First-principles data

(2×2)-O/Ru(0001) (0.25 ML, hcp hollow), Br atom (bonded to 3 Ru of the surface) of reacted HBr (split into Br (on Ru) and H (on Ru)), coverage 0.99 per nm² by r2SCAN ΔSCF on r2SCAN+rVV10 geometries (remark: not checked against measurements; other products may be lower) → chemical shift of the bromine 3d5/2 binding energy relative to bromine bonded to hydrogen in HBr vapour, corrected by adding the work function of the adsorbate-free surface -3.05 eV, Br 3d5/2 initial-state shift vs. H-bound Br in HBr(g), adsorbate-free surface work function added 1.11 eV, Br 3d5/2 core-level shift minus its initial-state part, both relative to Br bonded to H in gas-phase HBr and with the adsorbate-free surface work function added -4.16 eV